First-principles data

Eu₂H₃I (P3̄m1)
functional: DFT (PBEsol)
bulk modulus: 43 GPa

Y₄Co₂InGa₃ (Cm), +1.5% uniaxial strain along [010]
functional: r2SCAN meta-GGA
volume: 21 Å³/atom